When substitutional potassium on the gallium site in GaN (charge -1, spin 1/2, about Cs symmetry, nucleus: Ga with 4 N at 1.93 to 1.96 Å, 1.96 Å from the atom with the most spin) is calculated with HSE06 hybrid DFT (remark: the isotropic part lacks core polarization), the principal value of A(⁶⁹Ga) closest to zero is -73.3 MHz, the intermediate-magnitude principal value of the ⁶⁹Ga hyperfine tensor is -78.1 MHz and the gallium-69 hyperfine parameter along the principal axis of strongest coupling is -83.4 MHz.
We ran HSE06 ΔSCF on r2SCAN+rVV10 geometries on a C atom (in C4F5; bonded to 2 C and F) of reacted hexafluorobutadiene (split into C4F5 (on O) and F (on Hf)) on amine-functionalized monoclinic HfO2(001) bearing 3.8 bridging NH2 and 3.8 bridging OH groups per square nanometer (surface coverage 0.95 nm⁻²) (remark: its lab check passed, but had no case like this; the surface is metastable, as it has a lower form; other products may be lower) and found that its C 1s binding energy (referenced to the vacuum level of the adsorbate-free surface, calibrated to one measured line) is 292.02 eV.